{"formula": "substitutional Ir at a site 2.3 Å below the Ru(10-11) surface", "xc": "BEEF-vdW on rescaled rev-vdW-DF2 geometries", "remark": "the same calculation in rev-vdW-DF2 missed its lab check on pure metals", "substitutional formation energy E_form (Ir supplied by solid iridium, Ru removed to solid ruthenium) [eV]": -0.09, "seg. energy (ref. like site at depth 4.4 Å, negative favors this site) [eV]": 0.13}
{"formula": "Br substituting for one Si atom at a depth of 3.8 Å in Co/Si-terminated CoSi₂(110)", "xc": "BEEF-vdW on rescaled rev-vdW-DF2 geometries", "remark": "the same calculation in rev-vdW-DF2 missed its lab check on pure metals", "substitution energy of Br for Si (Br referenced to gas-phase HBr minus ½ H₂, Si to solid Si) [eV]": 3.46}